Simulation summary

formula & space group & functional & result \\
\hline
GdSbS & #129 & r²SCAN & formation energy per atom -1.6 eV/atom \\
Ti$_3$BiN (titanium bismuth nitride) & #63 & r²SCAN & R(450 nm) 48 %; R(550 nm) 47 %; R(633 nm) 50 %; R(650 nm) 50 % \\